DFT results

compound  case  method  Hirshfeld charge on the Mg atom [e]  Hirshfeld charge on each isopropoxo ligand [e]  Hirshfeld spin population on the Mg atom  Hirshfeld spin population on each isopropoxo ligand
gaseous Mg(OiPr)2⁻  doublet, anion of: diisopropoxomagnesium  ωB97X-D3(BJ)  0.09  -0.55  0.92  0.04